Task: estimate the r²SCAN+rVV10 result for Nb8Mo (Fmmm).
Answer: magnetization M 0.00 μB/atom

Task: estimate the r²SCAN+U result for KCrO2 (R-3m).
Answer: magnetization M 0.00 μB/atom

Task: estimate the DFT (r2SCAN) result for Sr3Ni4Zn4 (Immm).
Answer: magnetization M 0.00 μB/atom

Q: What does DFT (r2SCAN) give for Li2ZrWO6 (R3)?
A: The magnetization M is 0.00 μB/atom.

Task: estimate the r²SCAN+rVV10 result for Li2C6N9H2Cl (P1).
Answer: magnetization M 0.00 μB/atom

Task: estimate the r²SCAN+rVV10 result for RhGeTe (Pbca).
Answer: magnetization M 0.00 μB/atom

Task: estimate the DFT (r2SCAN) result for Bi4Fe3ScO12 (C2).
Answer: magnetization M 0.00 μB/atom

Q: What does DFT (r2SCAN) give for germanium diselenide (Pa-3)?
A: The magnetization M is 0.00 μB/atom.

Q: What does DFT (r2SCAN) give for TmPt7Sb2 (I4/mmm) (remark: 4f moments left out)?
A: The magnetization M is 0.00 μB/atom.

Q: What does r²SCAN+rVV10 give for MgSb2 (C2/m)?
A: The magnetization M is 0.00 μB/atom.

Q: What does DFT (PBEsol) give for Sc12Co5Al (Immm)?
A: The magnetization M is 0.00 μB/atom.

Task: estimate the r²SCAN+U result for Zn2NiSeO6 (C2/c) (remark: the magnetic order is undecided).
Answer: magnetization M 0.20 μB/atom